Compound, Theory, Remark, Result
lone cobalt atom on rhodium (111) carrying 25% of a monolayer of chlorine, r2SCAN+rVV10, not checked against measurements; the search for paths was incomplete; the slab's magnetism may be an artefact; the added element's arrangement is assumed, adatom migration barrier for hopping in the most favorable direction 0.342 eV
"a single Re adatom on diamond(111), with one H on each top C atom", r2SCAN+rVV10, "this method missed its lab check on barriers; it may desorb before it hops; the adatom is metastable, as it's lower once it enters or rearranges the surface; it may sink or react before it hops; it has partly or wholly broken a bond of the surface; assumes that the spin changes freely along the path", adatom migration barrier for hopping in the most favorable direction 1.014 eV
a single Sb adatom on Au(100), DFT (PBEsol), the same calculation in r2SCAN+rVV10 missed its lab check on barriers, adatom migration barrier for hopping in the most favorable direction 0.967 eV
isolated W atom adsorbed on the bare (10-10) facet of wurtzite ZnO, r2SCAN+rVV10, "this method missed its lab check on barriers; a lower site may have been missed; the adatom is metastable, as it's lower once it enters or rearranges the surface; it may sink or react before it hops; may depend on the cell and k-mesh; assumes that the spin changes freely along the path", adatom migration barrier for hopping in the most favorable direction 0.414 eV; hopping barrier in the direction with the second-lowest diffusion barrier 2.199 eV
a single S adatom on W(110), r2SCAN+rVV10, this method missed its lab check on barriers, adatom migration barrier for hopping in the most favorable direction 0.745 eV
In adatom on Re(0001), DFT (PBEsol), the same calculation in r2SCAN+rVV10 missed its lab check on barriers, adatom migration barrier for hopping in the most favorable direction 0.098 eV
Bi adatom on Zr(0001), RPBE, the same calculation in r2SCAN+rVV10 missed its lab check on barriers; the program warned about an electronic state; the slab's magnetism may be an artefact, adatom migration barrier for hopping in the most favorable direction 0.032 eV
"a single Na adatom on Si(111), with one F on each top Si atom", HSE06//r2SCAN+rVV10, the same calculation in r2SCAN+rVV10 missed its lab check on barriers; the program warned about an electronic state; may depend on the cell and k-mesh; an idealized termination, adatom migration barrier for hopping in the most favorable direction 0.185 eV
single Na adatom on monolayer MoTe2, DFT (PBEsol), the same calculation in r2SCAN+rVV10 missed its lab check on barriers, adatom migration barrier for hopping in the most favorable direction 0.079 eV
single adsorbed Al atom on Al(111) surface-alloyed with Cr to 25% of the top layer, r2SCAN+rVV10, not checked against measurements; the added element's arrangement is assumed, "adatom migration barrier for hopping in the most favorable direction 0.129 eV; adatom–surface atom exchange barrier, E_ex 0.675 eV"
single vanadium adatom on bare TiN(111) ending in Ti, r2SCAN+rVV10, this method missed its lab check on barriers; the program warned about an electronic state; the slab's magnetism may be an artefact, adatom migration barrier for hopping in the most favorable direction 0.130 eV
single Pt adatom on monolayer MoSe2, r2SCAN+rVV10, this method missed its lab check on barriers, adatom migration barrier for hopping in the most favorable direction 0.676 eV